Task: estimate the MACE-MPA-0 (machine-learned potential) result for CsLuO2 [P63/mmc].
Answer: cell volume per atom 17.9 Å³ per atom

Task: estimate the SOGGA result for In2Se [R-3m].
Answer: cell volume per atom 25.5 Å³ per atom